Formula & Space group & Case & Theory & Remark & Result \\
\hline
α-quartz SiO2(0001) with 9.7 geminal silanols per nm² & - & band of the bend of OH bonded to Si (mixed with the antisymmetric Si-O stretch of OH bonded to Si; motion of the slab's own bonds; the lower in wavenumber of 2 such; 5 modes per cell), 1.4 nm² cell & DFT (PBEsol) & such values missed their lab check in r2SCAN+rVV10 & intensity-weighted centroid of the harmonic frequencies 1001 1/cm \\
monoclinic HfO2 & P21/c & C on O's site next to Ti on Hf's site, charge +2, at a 3-fold site of O, C1 symmetry, local vibrational mode: the only one & DFT (r2SCAN) & its lab check passed, but had no case like this & ω_harm 900 1/cm; harmonic vibrational wavenumber after ¹²C → ¹³C isotopic substitution of the defect's C 876 1/cm \\
otherwise H-passivated (110) surface of Si & - & band of the bend of GeH bonded to Ge and two Si (2 modes per cell) at the reacting site after the step SiH4(g) → SiH3* + H* (at two bonded surface atoms (bare Ge and bare Ge)), 1.3 nm² cell & r2SCAN+rVV10 & the product may have lower forms & intensity-weighted centroid of the harmonic frequencies 579 1/cm; harmonic frequency with H replaced by D 414 1/cm \\
β-Si3N4(0001) with 6.0 NH2/nm² and 6.0 NH/nm² & - & band of the N-H stretch of weakly hydrogen-bonded NH bonded to two Si (one mode per cell) at the reacting site before the step N-MoF5* + N2H4 → N-MoF4(NHNH2)* + HF (earlier: MoF6 binds at N-H and loses F as HF; one surface proton had also moved), 1.5 nm² cell & DFT (PBEsol) & such values missed their lab check in r2SCAN+rVV10 & harmonic vibrational wavenumber ν̃ 3120 1/cm \\